Computed values

We ran DFT-PBEsol on Cu2Ag2Zn (space group I4/mmm) and found that its V/N is 13.9 Å³/atom.
When Na$_2$BeGeSeS$_3$ (space group No. 1) is calculated with DFT-r2SCAN (remark: doubtful: two programs disagree under PBEsol), the unit cell dimension a is 6.145 Å.